{"compound": "Ir2Co3", "space_group": "I4/mmm", "method": "PET-OMat-S (machine-learned potential)", "remark": "without LO-TO splitting", "highest Γ-point phonon frequency [cm-1]": 240}
{"compound": "Mn3Ga4", "space_group": "R-3m", "method": "PET-OMat-S (machine-learned potential)", "remark": "without LO-TO splitting", "highest Γ-point phonon frequency [cm-1]": 244}
{"compound": "Y5Bi4S", "space_group": "I4/m", "method": "PBEsol", "remark": "without LO-TO splitting", "highest Γ-point phonon frequency [cm-1]": 217}
{"compound": "TaWMo2", "space_group": "Immm", "method": "PET-OMAD-S (machine-learned potential)", "remark": "without LO-TO splitting", "highest Γ-point phonon frequency [cm-1]": 237}
{"compound": "Ga3Bi", "space_group": "P63/mmc", "method": "PET-OMat-S (machine-learned potential)", "remark": "without LO-TO splitting", "highest Γ-point phonon frequency [cm-1]": 121}
{"compound": "SrLaCuSe3", "space_group": "P21/m", "method": "PBEsol", "remark": "without LO-TO splitting", "highest Γ-point phonon frequency [cm-1]": 193}
{"compound": "SrTeO4", "space_group": "C2/c", "method": "SevenNet-0 (machine-learned potential)", "remark": "without LO-TO splitting", "highest Γ-point phonon frequency [cm-1]": 749}
{"compound": "ScZr2Zn5", "space_group": "I4/mmm", "method": "PBEsol", "remark": "without LO-TO splitting", "highest Γ-point phonon frequency [cm-1]": 272}
{"compound": "La2AgCu", "space_group": "P4/mmm", "method": "PET-OMAD-S (machine-learned potential)", "remark": "without LO-TO splitting", "highest Γ-point phonon frequency [cm-1]": 115}
{"compound": "HfZrGa2", "space_group": "I-4m2", "method": "MACE-MPA-0 (machine-learned potential)", "remark": "without LO-TO splitting", "highest Γ-point phonon frequency [cm-1]": 206}
{"compound": "BaOsF6", "space_group": "R-3m", "method": "SevenNet-l3i5+D3(BJ) (machine-learned potential)", "remark": "without LO-TO splitting", "highest Γ-point phonon frequency [cm-1]": 609}
{"compound": "CsReCl6", "space_group": "R-3", "method": "PBEsol", "remark": "without LO-TO splitting", "highest Γ-point phonon frequency [cm-1]": 373}
{"compound": "Pt8PdCu2", "space_group": "C2/m", "method": "PBEsol", "remark": "without LO-TO splitting", "highest Γ-point phonon frequency [cm-1]": 206}
{"compound": "Ca3RhGa3Ge2", "space_group": "P-62m", "method": "PBEsol", "remark": "without LO-TO splitting", "highest Γ-point phonon frequency [cm-1]": 243}
{"compound": "Ca3Mg4", "space_group": "I4/mmm", "method": "SevenNet-l3i5 (machine-learned potential)", "remark": "without LO-TO splitting", "highest Γ-point phonon frequency [cm-1]": 198}
{"compound": "Mg2La3Pt2AuIn", "space_group": "Amm2", "method": "PBEsol", "remark": "without LO-TO splitting", "highest Γ-point phonon frequency [cm-1]": 253}